Computed values

At the DFT (r2SCAN) level, BaAgCu3S3 (Cmcm, no. 63) shows a volume of 18.9 A^3/atom.
According to r2SCAN+rVV10, PdPt2Bi2Te2 (R3m) has a volume of 24.3 A^3/atom.
At the DFT (r2SCAN) level, Dy2CuP2 (P63/mmc, no. 194) shows a volume of 19.2 A^3/atom.
At the r2SCAN+rVV10 level, Ba2NbO2F3 (I-4m2) shows a volume of 15.8 A^3/atom.
At the r2SCAN+rVV10 level, BiMnCrTe4 (R3m, no. 160) shows a volume of 28.2 A^3/atom.
According to DFT (r2SCAN), Rb2TlPb3F9 (P3c1) has a volume of 20.2 A^3/atom.
According to DFT-PBE, Hf2ZnC (P63/mmc) has a volume of 16.5 A^3/atom.
According to DFT-PBEsol, Y2Mo10Rh3 (I4/mmm, no. 139) has a volume of 16.3 A^3/atom.